First-principles data

At the r2SCAN level, LaPuZn2 (space group P4/mmm) shows a formation enthalpy of -0.28 eV atom⁻¹. According to PBEsol, ThRuSb (space group P-62m) has an electron-phonon resistivity at 300 K of 148.1 μΩ cm. At the r2SCAN level, InSb2Se4Br (space group C2/m) shows a CBM effective mass of 0.30 m_e. At the HSE06 level, LiBeN (space group P4/nmm) shows a calculated minimum direct energy gap of 5.34 eV.